DFT results

[r2SCAN with spin–orbit coupling] Ti4Ca3SrO12 [#6], conduction electrons: Seebeck coefficient S at T = 900 K and doping concentration 1e+18 cm⁻³ = -773 uV/K, Seebeck coefficient S at T = 900 K and doping concentration 1e+19 cm⁻³ = -575 uV/K, Seebeck coefficient S at T = 900 K and doping concentration 1e+20 cm⁻³ = -378 uV/K, Seebeck coefficient S at T = 900 K and doping concentration 1e+21 cm⁻³ = -189 uV/K
[r2SCAN] ZrF4 [P42/m], at 300 K: 50% thermal conductivity accumulation frequency = 73 cm-1, 90% thermal conductivity accumulation frequency = 147 cm-1
[r2SCAN and r2SCAN+rVV10] Cs3BAs2 [#15]: low-frequency dielectric constant = 8.3
[r2SCAN+U] FeSbO2F2 [#15], at T = 300 K: cutoff frequency for 50% of the phonon heat transport in 100 nm grains = 84 cm-1, cutoff frequency for 90% of the phonon heat transport in 100 nm grains = 292 cm-1
[r2SCAN] SrCuScSe3 [Cmcm], at 300 K: median group velocity vg of the heat carriers in the direction of maximum thermal conductivity = 1.9 km/s, median lifetime of heat-carrying phonons along the direction of highest thermal conductivity = 5.7 ps
[r2SCAN with spin–orbit coupling] WSc2O6 [#150], conduction electrons: Seebeck coefficient S at T = 900 K and doping concentration 1e+18 cm⁻³ = -730 uV/K, Seebeck coefficient S at T = 900 K and doping concentration 1e+19 cm⁻³ = -532 uV/K, Seebeck coefficient S at T = 900 K and doping concentration 1e+20 cm⁻³ = -335 uV/K, Seebeck coefficient S at T = 900 K and doping concentration 1e+21 cm⁻³ = -150 uV/K
[r2SCAN] ZrSc2CaO6 [#146]: phonon frequency ω of the mode with the highest Raman intensity = 527 cm-1, percentage of the total Raman spectral area in the strongest line = 22, absolute Raman efficiency of the dominant peak = 100 ×10⁻⁹ per cm per sr, combined scattering efficiency of all Raman-active modes = 470 ×10⁻⁹ per cm per sr, mean optical dielectric constant = 4.17
[r2SCAN+U] VGaO3 [#62] (remark: has imaginary modes; without LO-TO splitting): highest phonon wavenumber at q = 0 (without LO–TO splitting) = 688 cm-1